electron-induced ion-pair dissociation of gaseous Rh(CO)(NH3) into NH3⁺ and Rh(CO)⁻; PBE0-D3(BJ)//ωB97X-D3(BJ) (remark: not checked against measurements); thermochemical threshold energy at 0 K: 10.18 eV
bare Al(111), surface Al atom (bonded to 6 Al, and to N of the adsorbate; 0.3 Å above the adsorbate-free surface's top heavy atom) beside intact adsorbed NH3, coverage 0.91 per nm²; r2SCAN on r2SCAN+rVV10 geometries; Bader charge of Al (ground state): 0.59 e; Bader charge of Al (with the core hole, counting its charge): -0.69 e
hydroxylated monoclinic ZrO2(-111), with 2.3 terminal OH, 2.3 bridging OH and 2.3 H2O per nm², etch step *Zr + *OH + HBr(g) → *Zr-Br + H2O(g) (HBr turning OH into H2O), 1.33 nm² cell; HSE06-D3(BJ)//r2SCAN+rVV10; calculated gap of the thin slab with its surface states (before the step): 5.58 eV; highest occupied level of the slab (before the step, relative to vacuum): -7.37 eV; lowest unoccupied level of the slab (before the step, relative to vacuum): -1.79 eV; calculated gap of the thin slab with its surface states (after the step, with any gaseous product gone): 5.05 eV; highest occupied level of the slab (after the step, with any gaseous product gone, relative to vacuum): -7.14 eV; lowest unoccupied level of the slab (after the step, with any gaseous product gone, relative to vacuum): -2.10 eV
SiCl4 adsorption on fluorinated bixbyite Y2O3(111), F coverage 9.3 nm⁻², coverage 0.52 per nm², intact; HSE06-D3//r2SCAN+rVV10 (remark: not checked against measurements; partly dissociated, with a bond stretched by over 18%; one of several forms of this termination); adsorption energy (negative if bound): -2.06 eV